DFT results

r2SCAN+rVV10 run on MnU2O6 in Immm finished: average voltage vs. Li down to 0.05 V = 0.63 V, lithium storage capacity with a lower cutoff voltage of 0.05 V = 513 mAh/g, volume change on Li uptake down to 0.05 V = 76 %